body-centered cubic molybdenum / r2SCAN / resistivity at 300 K 5.4 μΩ cm [experimental value: resistivity = 5.2 μΩ cm (bulk)]
δ′-niobium mononitride, (0001)-plane biaxial strain: +2%, cell clamped out of plane / r2SCAN / resistivity at 300 K 20.5 μΩ cm [experimental value: unstrained NbN (phase not stated): resistivity = 60 μΩ cm (300 K, prepared by powder nitridation)]